We ran r2SCAN+U and HSE06 on NiPdO3 (R-3) and found that its electronic dielectric constant is 7.89, its vibrational part of the static dielectric constant is 3.24, its optical index n is 2.81, its optical birefringence is 0.197, its reflectance in the transparent region below the gap is 0.225 and its electronic part of the polarisability (α_el) is 8.57 Å³ per formula unit.
When RbSn2Br5 (I4/mcm, no. 140) is calculated with r2SCAN and r2SCAN+rVV10 (remark: has imaginary modes), the electronic dielectric constant is 4.65, the optical index n is 2.16, the optical birefringence is 0.296, the reflectance in the transparent region below the gap is 0.134, the electronic part of the polarisability (α_el) is 33.4 Å³ per formula unit and the ω_LO,max is 188 1/cm.
When CdZn4O5 (I-4m2) is calculated with r2SCAN, the electronic dielectric constant is 5.18, the vibrational part of the static dielectric constant is 5.14, the optical index n is 2.28, the optical birefringence is 0.014, the reflectance in the transparent region below the gap is 0.152 and the electronic part of the polarisability (α_el) is 17.5 Å³ per formula unit.
When YZn3P3 (P63/mmc) is calculated with HSE06, the electronic dielectric constant is 10.7, the optical index n is 3.28, the optical birefringence is 0.061, the reflectance in the transparent region below the gap is 0.283 and the electronic part of the polarisability (α_el) is 24.7 Å³ per formula unit.
When ZnAl2Se4 (Fd-3m) is calculated with r2SCAN, the electronic dielectric constant is 7.05, the vibrational part of the static dielectric constant is 4.91, the optical index n is 2.66, the optical birefringence is 0.000, the reflectance in the transparent region below the gap is 0.205 and the electronic part of the polarisability (α_el) is 23.7 Å³ per formula unit.
When Ca2WN3 (P-1) is calculated with r2SCAN, the electronic dielectric constant is 6.12, the vibrational part of the static dielectric constant is 8.82, the optical index n is 2.47, the optical birefringence is 0.287, the reflectance in the transparent region below the gap is 0.180 and the electronic part of the polarisability (α_el) is 13.8 Å³ per formula unit.
We ran HSE06 on V(PO4)F (C2/c, no. 15) and found that its electronic dielectric constant is 3.79, its optical index n is 1.95, its optical birefringence is 0.342, its reflectance in the transparent region below the gap is 0.103 and its electronic part of the polarisability (α_el) is 9.32 Å³ per formula unit.
We ran HSE06 on CaAuF5 (P-1, no. 2) and found that its electronic dielectric constant is 2.17, its optical index n is 1.47, its optical birefringence is 0.164, its reflectance in the transparent region below the gap is 0.037 and its electronic part of the polarisability (α_el) is 7.96 Å³ per formula unit.
We ran r2SCAN+U and PBEsol+U on Ba5Mo2O10 (Cc) and found that its electronic dielectric constant is 4.83, its vibrational part of the static dielectric constant is 19.8, its optical index n is 2.20, its optical birefringence is 0.083, its reflectance in the transparent region below the gap is 0.140 and its electronic part of the polarisability (α_el) is 38.2 Å³ per formula unit.
When PbS2 (I4/mcm, no. 140) is calculated with r2SCAN, the electronic dielectric constant is 11.8, the vibrational part of the static dielectric constant is 69.4, the optical index n is 3.44, the optical birefringence is 0.158, the reflectance in the transparent region below the gap is 0.301 and the electronic part of the polarisability (α_el) is 13.4 Å³ per formula unit.
When Sr3CaSn4O12 (Pm) is calculated with r2SCAN, the electronic dielectric constant is 3.98, the vibrational part of the static dielectric constant is 12.1, the optical index n is 1.99, the optical birefringence is 0.008, the reflectance in the transparent region below the gap is 0.110 and the electronic part of the polarisability (α_el) is 31.1 Å³ per formula unit.
We ran HSE06 on SiOF2 (Pbcm) and found that its electronic dielectric constant is 1.95, its optical index n is 1.40, its optical birefringence is 0.057, its reflectance in the transparent region below the gap is 0.027 and its electronic part of the polarisability (α_el) is 2.98 Å³ per formula unit.
We ran HSE06 on ZnCr5S8 (I-4m2) and found that its electronic dielectric constant is 8.19, its optical index n is 2.86, its optical birefringence is 0.006, its reflectance in the transparent region below the gap is 0.232 and its electronic part of the polarisability (α_el) is 42.5 Å³ per formula unit.
When RbNa2Fe3(P2O7)2Cl (C2/c) is calculated with HSE06, the electronic dielectric constant is 2.74, the optical index n is 1.66, the optical birefringence is 0.027, the reflectance in the transparent region below the gap is 0.061 and the electronic part of the polarisability (α_el) is 28.5 Å³ per formula unit.
We ran HSE06 on SrCaCrF7 (Pnma) and found that its electronic dielectric constant is 2.17, its optical index n is 1.47, its optical birefringence is 0.031, its reflectance in the transparent region below the gap is 0.036 and its electronic part of the polarisability (α_el) is 9.53 Å³ per formula unit.
When WMo2Se6 (P3m1, no. 156) is calculated with HSE06, the electronic dielectric constant is 11.6, the optical index n is 3.40, the optical birefringence is 1.477, the reflectance in the transparent region below the gap is 0.297 and the electronic part of the polarisability (α_el) is 35.6 Å³ per formula unit.
When BaSnV2O8 (C2/m, no. 12) is calculated with HSE06, the electronic dielectric constant is 3.30, the optical index n is 1.82, the optical birefringence is 0.065, the reflectance in the transparent region below the gap is 0.084 and the electronic part of the polarisability (α_el) is 19.7 Å³ per formula unit.
When Sr2BiGaO6 (I4/m) is calculated with r2SCAN (remark: has imaginary modes), the electronic dielectric constant is 5.09, the optical index n is 2.26, the optical birefringence is 0.006, the reflectance in the transparent region below the gap is 0.149, the electronic part of the polarisability (α_el) is 17.9 Å³ per formula unit and the ω_LO,max is 669 1/cm.
When AgCd2InS4 (Cm, no. 8) is calculated with r2SCAN and r2SCAN+rVV10, the electronic dielectric constant is 6.15, the vibrational part of the static dielectric constant is 3.53, the optical index n is 2.48, the optical birefringence is 0.026, the reflectance in the transparent region below the gap is 0.181 and the electronic part of the polarisability (α_el) is 29.7 Å³ per formula unit.
When CaGeSiO5 (C2/c, no. 15) is calculated with r2SCAN, the electronic dielectric constant is 3.27, the vibrational part of the static dielectric constant is 7.36, the optical index n is 1.81, the optical birefringence is 0.045, the reflectance in the transparent region below the gap is 0.083 and the electronic part of the polarisability (α_el) is 8.89 Å³ per formula unit.
We ran HSE06 on Cs2Ba3Cu2Sb2S10 (C2/m, no. 12) and found that its electronic dielectric constant is 5.27, its optical index n is 2.30, its optical birefringence is 0.274, its reflectance in the transparent region below the gap is 0.155 and its electronic part of the polarisability (α_el) is 70.0 Å³ per formula unit.
When Sr4PdTi3O12 (P-1, no. 2) is calculated with HSE06, the electronic dielectric constant is 5.74, the optical index n is 2.40, the optical birefringence is 0.013, the reflectance in the transparent region below the gap is 0.169 and the electronic part of the polarisability (α_el) is 34.9 Å³ per formula unit.
We ran r2SCAN on orthorhombic LiGaS2 and found that its electronic dielectric constant is 4.54, its vibrational part of the static dielectric constant is 2.74, its optical index n is 2.13, its optical birefringence is 0.041, its reflectance in the transparent region below the gap is 0.131 and its electronic part of the polarisability (α_el) is 10.4 Å³ per formula unit.
When orthorhombic SiP2 (Pbam, no. 55) is calculated with r2SCAN and r2SCAN+rVV10, the electronic dielectric constant is 8.62, the vibrational part of the static dielectric constant is 0.64, the optical index n is 2.94, the optical birefringence is 0.517, the reflectance in the transparent region below the gap is 0.242 and the electronic part of the polarisability (α_el) is 10.6 Å³ per formula unit.